[PBEsol] rutile TiO2, (0 0 1)-oriented surface, 7.4 Å thick layer: mean nearest-neighbour distance = 1.866 Å, extent of the slab's atomic coordinates along the surface normal = 5.904 Å, minimum interatomic distance = 1.802 Å
[PBEsol] MnO (space group R-3m), point defect V_{Mn}^{0}, 28 atoms per supercell: total magnetic moment per cell = 3 μ_B, largest local magnetic moment (spin contribution) = 4.286 μ_B
[AM05] ordered Ge0.75Si0.25 (space group P3m1) (remark: doubtful: it includes the strain energy of another functional's geometry): enthalpy of formation = 0.0 eV per atom
[PBEsol] V3B4 (space group Immm), (1 0 0)-oriented surface, 5.9 Å thick layer: mean nearest-neighbour distance = 1.930 Å, extent of the slab's atomic coordinates along the surface normal = 4.526 Å, minimum interatomic distance = 1.715 Å